{"formula": "amorphous SiO2 with a surface OH density of 4.1 nm⁻²", "case": "surface Si atom (bonded to 3 O, and to F of the adsorbate; 3.6 Å below the adsorbate-free surface's top heavy atom) beside reacted WF6 (split into F5W (on O) and F (on Si)), at a coverage of 0.69/nm²", "xc": "HSE06 ΔSCF on r²SCAN+rVV10 geometries", "remark": "its lab check passed, but had no case like this; one small patch, and a learned potential made the glass; the surface is metastable, as it has a lower form; other products may be lower", "Si 2p3/2 core-electron binding energy (CEBE) from the adsorbate-free substrate's vacuum level on a scale anchored to one measured line [eV]": 109.27, "Si 2p3/2 chemical shift referenced to the substrate's own Si 2p3/2 line [eV]": 0.36}
{"formula": "the gas-phase dissociative electron attachment e⁻ + GeH3(NHMe) → GeH3⁻ + NHMe", "xc": "ωB97M-V//ωB97X-D3(BJ)", "remark": "not checked against measurements", "Eth (thermochemical, 0 K) [eV]": 1.60}
{"formula": "F_O in amorphous In-Ga oxide (In:Ga = 1:5)", "case": "O site originally coordinated by three Ga (1.91, 2.06, 2.07 Å) and one In (2.33 Å), EF at the CBM, referenced to ½F2 and ½O2", "xc": "DD-PBE0", "remark": "a learned potential made the glass; not checked against measurements; one site in one model", "defect formation energy, q = +1 [eV]": -0.16, "defect formation energy, q = -1 [eV]": 0.25}
{"formula": "a-InGaZnO (In:Ga:Zn = 1:3:2)", "case": "Zn atom (bonded to 4 O; 3.60 Å from the defect) (the lower in coupling of 2 such) at an O vacancy (charge +2; the missing O was bonded to 2 In and 1 Zn; nearest metals In at 2.2 Å, In at 2.5 Å, Zn at 2.7 Å, Ga at 3.4 Å and Ga at 3.5 Å)", "xc": "LAK on r²SCAN geometries", "remark": "such values missed their lab check; a learned potential made the glass; includes a lasting rearrangement of the glass", "⁶⁷Zn quadrupole coupling constant (C_Q) [MHz]": 21.0}
{"formula": "bare cobalt(0001)", "case": "reaction C4H9S* → C4H8 + SH* at a full inhibitor layer of butanethiol (bound by BuSH → C4H9S* + ½ H2; 6.1 per nm²), surface cell area 1.47 nm²", "xc": "transition-state theory on r²SCAN+rVV10", "remark": "this method missed its lab check on layers' densities and losses; a higher saddle may lie on the way; with estimated vibrations", "log10 of the site-normalized net reaction rate in s⁻¹ at 150 °C, with competing channels neglected": -12.0, "log10 of the site-normalized net reaction rate in s⁻¹ at 250 °C, with competing channels neglected": -7.2, "log10 of the site-normalized net reaction rate in s⁻¹ at 350 °C, with competing channels neglected": -3.9, "log10 of the site-normalized net reaction rate in s⁻¹ at 450 °C, with competing channels neglected": -1.5}
{"formula": "bare Cu(111)", "case": "reaction HfCp(NMe2)3 → Hf(C5H5)(NMe2)2* + NMe2* (HfCp(NMe2)3 = (cyclopentadienyl)tris(dimethylamido)hafnium) at a full inhibitor layer of HCOOH (bound by HCOOH → CHO2* + ½ H2; 6.7 per nm²), less one molecule per cell,, 1.48 nm² cell, gas at 10 Pa", "xc": "transition-state theory on r²SCAN+rVV10", "remark": "not checked against measurements; the inhibitors move aside, over an unknown barrier; the product can fall back, so it assumes a further step that takes 1 s; with estimated vibrations", "log10 of the site-normalized net reaction rate in s⁻¹ at 150 °C, with competing channels neglected": -0.9, "log10 of the site-normalized net reaction rate in s⁻¹ at 250 °C, with competing channels neglected": -2.3, "log10 of the site-normalized net reaction rate in s⁻¹ at 350 °C, with competing channels neglected": -4.6}
{"formula": "hydroxylated monoclinic HfO2(001) surface (7.6 bridging OH/nm²)", "case": "surface O atom (bonded to H and 2 Hf; donating an H bond to O; 0.7 Å below the surface's top heavy atom; one of 4 alike)", "xc": "r²SCAN+rVV10", "d_O-H [Å]": 0.98, "length of the shortest oxygen–hafnium bond [Å]": 2.15, "largest bond length d(O–Hf) [Å]": 2.18, "donated H-bond length (H···O) [Å]": 1.97}
{"formula": "C–Sc pair (neutral atoms, isolated)", "case": "lowest-energy electronic state found", "xc": "scalar-relativistic r²SCAN", "energy of the second-lowest electron configuration found relative to the lowest at r = 0.8 Å [eV]": 0.76}